Computed values

MACE-MPA-0 (machine-learned potential) run on tetragonal Sn3Si7 (I-4m2) (remark: without LO-TO splitting) finished: highest zone-center phonon frequency = 398 cm-1
GGA-PBEsol run on SrMg2Ti2O7 (Imm2), -3% uniaxial strain along [100] (remark: without LO-TO splitting) finished: highest zone-center phonon frequency = 764 cm-1
GGA-PBEsol run on orthorhombic Ta2NbB4 (Immm) (remark: without LO-TO splitting) finished: highest zone-center phonon frequency = 769 cm-1
GGA-PBEsol run on rhombohedral SnSi3Ge4 (R3m) (remark: without LO-TO splitting) finished: highest zone-center phonon frequency = 392 cm-1
GGA-PBEsol run on trigonal InSiCN (P3m1) (remark: without LO-TO splitting) finished: highest zone-center phonon frequency = 805 cm-1
r²SCAN run on orthorhombic CuSn4 (Ccce), -1% strain applied along the [010] axis (remark: without LO-TO splitting) finished: highest zone-center phonon frequency = 153 cm-1
r²SCAN run on triclinic BaBS3 (P1) (remark: without LO-TO splitting) finished: highest zone-center phonon frequency = 949 cm-1
r²SCAN run on HgPbSe2 (Cm), at 4 GPa (remark: without LO-TO splitting) finished: highest zone-center phonon frequency = 238 cm-1
PET-OMAD-S (machine-learned potential) run on tetragonal HfV3P2 (I4mm), under biaxial strain of -1.5% in the (110) plane (remark: without LO-TO splitting) finished: highest zone-center phonon frequency = 439 cm-1
GGA-PBEsol run on tetragonal MgCdZn2O4 (P-42m) (remark: without LO-TO splitting) finished: highest zone-center phonon frequency = 513 cm-1
HSE run on cubic barium iron tantalate (Fm-3m), same cell size and shape as Ba2AlTaO6 (remark: without LO-TO splitting) finished: highest zone-center phonon frequency = 868 cm-1
GGA-PBEsol run on monoclinic Cs2SrMg2S4 (C2/m), under biaxial strain of -1.6% in the (001) plane (remark: without LO-TO splitting) finished: highest zone-center phonon frequency = 392 cm-1
PET-OMat-S (machine-learned potential) run on ScHfCo4 (F-43m) (remark: without LO-TO splitting) finished: highest zone-center phonon frequency = 315 cm-1
r²SCAN run on monoclinic Ag2Ga2SeSTe2 (C2) (remark: without LO-TO splitting) finished: highest zone-center phonon frequency = 319 cm-1
HSE run on orthorhombic MgY2Ni2 (Immm), under an applied pressure of 1.5 GPa (remark: without LO-TO splitting) finished: highest zone-center phonon frequency = 276 cm-1
r²SCAN run on cubic TaMn4Rh (F-43m) (remark: without LO-TO splitting) finished: highest zone-center phonon frequency = 317 cm-1
HSE run on NiAl4Ga (P4/mmm), on the lattice of NiAl4Si (remark: without LO-TO splitting) finished: highest zone-center phonon frequency = 334 cm-1
optB88-vdW run on tetragonal YTaAs (I4/mmm) (remark: without LO-TO splitting) finished: highest zone-center phonon frequency = 216 cm-1
MACE-MPA-0 (machine-learned potential) run on hexagonal Zr3PtCu2Al3 (P-62m) (remark: without LO-TO splitting) finished: highest zone-center phonon frequency = 298 cm-1
GGA-PBEsol run on PdCu4 (I4/m), +1.5% uniaxial strain along [001] (remark: without LO-TO splitting) finished: highest zone-center phonon frequency = 232 cm-1
GGA-PBEsol run on LiSi2P3 (Imm2), +0.75% shear strain between [001] and [100] (remark: without LO-TO splitting) finished: highest zone-center phonon frequency = 519 cm-1
r²SCAN run on Cu4S3O (I-42m), at 2.5 GPa (remark: without LO-TO splitting) finished: highest zone-center phonon frequency = 411 cm-1
SevenNet-l3i5 (machine-learned potential) run on VRh2Ni (P4/mmm), on the lattice of TiRh2Ni (remark: without LO-TO splitting) finished: highest zone-center phonon frequency = 218 cm-1
r²SCAN run on tetragonal AgAl3As2Se2 (P-4m2) (remark: without LO-TO splitting) finished: highest zone-center phonon frequency = 403 cm-1